GGA-PBEsol predicts that half-Heusler ScPdSb has a minimum optical phonon frequency ω_min at the Γ point (imaginary modes negative) of 175.1 cm⁻¹. r²SCAN predicts that InAlPAs in R3m has a minimum optical phonon frequency ω_min at the Γ point (imaginary modes negative) of 74.12 cm⁻¹. LDA gives Ge2Ga2Se5 in P-3m1 a minimum optical phonon frequency ω_min at the Γ point (imaginary modes negative) of -56.86 cm⁻¹. rigid-ion Morse (force field) gives anatase (TiO2) (+1% uniaxial strain along [001]) a minimum optical phonon frequency ω_min at the Γ point (imaginary modes negative) of 255.1 cm⁻¹. MACE-MPA-0 (machine-learned potential) predicts that Pd3Rh3SbBi5 in Cm has a minimum optical phonon frequency ω_min at the Γ point (imaginary modes negative) of 39.87 cm⁻¹. GGA-PBE predicts that RbLi3O2 in P-3m1 has a minimum optical phonon frequency ω_min at the Γ point (imaginary modes negative) of -56.07 cm⁻¹. MACE-MPA-0 (machine-learned potential) gives RuAl2 in I4/mmm a minimum optical phonon frequency ω_min at the Γ point (imaginary modes negative) of 228.5 cm⁻¹. Stillinger-Weber (force field) gives CdZnSSe in R3m (+1% biaxial strain in the (0001) plane, other dimensions held) a minimum optical phonon frequency ω_min at the Γ point (imaginary modes negative) of 93.07 cm⁻¹. MEAM (force field) predicts that Ti in P6/mmm (+3% biaxial strain in the (10-10) plane, other dimensions held) has a minimum optical phonon frequency ω_min at the Γ point (imaginary modes negative) of 83.77 cm⁻¹. MACE-MPA-0 (machine-learned potential) predicts that BaSrRu2O6 in Imm2 has a minimum optical phonon frequency ω_min at the Γ point (imaginary modes negative) of -30.99 cm⁻¹. GGA-PBEsol gives InAlN2 in Cm a minimum optical phonon frequency ω_min at the Γ point (imaginary modes negative) of 89.66 cm⁻¹. PBE+D3 gives Cd2Hg2S3Te in P3m1 a minimum optical phonon frequency ω_min at the Γ point (imaginary modes negative) of 18.32 cm⁻¹. MACE-MPA-0 (machine-learned potential) gives WRuIrCo in Pmmm (+0.75% uniaxial strain along [100]) a minimum optical phonon frequency ω_min at the Γ point (imaginary modes negative) of 112.9 cm⁻¹. AM05 predicts that rock-salt ZrN in Fm-3m (-0.75% biaxial strain in the (001) plane) has a minimum optical phonon frequency ω_min at the Γ point (imaginary modes negative) of 493.4 cm⁻¹. SevenNet-0 (machine-learned potential) gives MnVAs2Br2 in Pm (remark: doubtful: it relaxed to a cell whose proportions differ from the given one's by over 8%) a minimum optical phonon frequency ω_min at the Γ point (imaginary modes negative) of 45.27 cm⁻¹. GGA-PBEsol predicts that NbW in Cmmm (+1.5% uniaxial strain along [010]) has a minimum optical phonon frequency ω_min at the Γ point (imaginary modes negative) of 173.3 cm⁻¹.